Crystal & System & Method & Remark & Result \\
\hline
a-SiO2 with surface Si–CH3 groups (4.1 nm⁻²) & recoil ejection of Si(CH3)2 from the surface, 15.83 eV kick of the Si(CH3)2 group as a whole away from the surface along its normal, attached through 2 Si-O bonds, Si 2.64 Å below the topmost atom, 1.45 nm² cell at 0 K, one trajectory, fragment = kicked atoms with any co-departing ligands, minus dropped ones & r2SCAN molecular dynamics & a learned potential made the glass & kinetic energy of the departing fragment along the normal (at 72.18 fs) 3.25 eV; kinetic energy of the departing fragment along the normal (at 89.35 fs) 1.97 eV; kinetic energy of the departing fragment along the normal (at 116.35 fs) 0.85 eV; kinetic energy of the departing fragment along the normal (at 150.71 fs) 0.54 eV; kinetic energy of the departing fragment along the normal (at 189.79 fs) 0.39 eV; kinetic energy of the departing fragment along the normal (at 233.27 fs) 0.36 eV \\
monoclinic-phase HfO2 (-111), bare prior to replacing O with 2 Br (3.1 per square nanometre) & recoil ejection of HfBr from the surface, collective outward surface-normal recoil of 27.44 eV on HfBr with its co-shared ligands, 4 Hf-O, 1 Hf-Br and 1 Br-Hf substrate bonds, Hf 2.50 Å below the highest atom, 1.31 nm² cell, 0 K, one trajectory, ejecta = kicked atoms and ligands that came along, less those that separated & r2SCAN molecular dynamics & - & kinetic energy of the departing fragment along the normal (at 101.82 fs) 7.66 eV; kinetic energy of the departing fragment along the normal (at 123.02 fs) 5.86 eV; kinetic energy of the departing fragment along the normal (at 148.61 fs) 4.60 eV; kinetic energy of the departing fragment along the normal (at 177.53 fs) 3.51 eV; kinetic energy of the departing fragment along the normal (at 210.26 fs) 3.35 eV; kinetic energy of the departing fragment along the normal (at 239.96 fs) 3.16 eV \\
fluorinated m-ZrO2 (001) bearing 7.5 bridge-bonded F per nm² & recoil ejection of Zr from the surface, kick along the outward normal to the Zr atom, which has 4 Zr-O and 2 Zr-F bonds to the surface and lies 1.14 Å below the highest atom, 1.07 nm² cell at 0 K, one trajectory after a recoil of 13.94 eV, the departing fragment being the kicked atoms with any ligands that hung on them, less any that have broken away & r2SCAN molecular dynamics & - & kinetic energy of the departing fragment along the normal (at 9.81 fs) 11.80 eV; kinetic energy of the departing fragment along the normal (at 21.28 fs) 8.82 eV; kinetic energy of the departing fragment along the normal (at 34.53 fs) 6.30 eV; kinetic energy of the departing fragment along the normal (at 47.63 fs) 4.45 eV; kinetic energy of the departing fragment along the normal (at 68.25 fs) 1.98 eV; kinetic energy of the departing fragment along the normal (at 98.56 fs) 0.68 eV \\
monolayer MoS2 containing F_S substitutional defects at 2.9 nm⁻² & recoil ejection of MoF from the surface, collective outward surface-normal recoil of 11.29 eV on MoF with its co-shared ligands, 3 Mo-S, 2 Mo-F and 1 F-Mo substrate bonds, Mo 1.51 Å below the highest atom, 1.40 nm² cell, 0 K, one trajectory, ejecta = kicked atoms and ligands that came along, less those that separated & r2SCAN molecular dynamics & - & kinetic energy of the departing fragment along the normal (at 133.88 fs) 2.01 eV; kinetic energy of the departing fragment along the normal (at 164.79 fs) 1.81 eV; kinetic energy of the departing fragment along the normal (at 193.4 fs) 1.42 eV; kinetic energy of the departing fragment along the normal (at 231.2 fs) 1.25 eV; kinetic energy of the departing fragment along the normal (at 267.16 fs) 0.72 eV \\